First-principles data

Substitutional lanthanum on the hafnium site paired with substitutional carbon on the oxygen site (La_Hf–C_O) in monoclinic hafnium dioxide (P21/c) (charge +3, on the O site with 3 Hf at 2.04 to 2.14 Å, atom: O with 2 Hf at 1.96 to 2.11 Å and 1 La at 2.39 Å, 2.4 Å from the defect) was studied in r2SCAN meta-GGA, where its Bader charge of O (ground state) equals -1.28 e and its change in the Bader charge of O (from the perfect crystal) equals 0.01 e.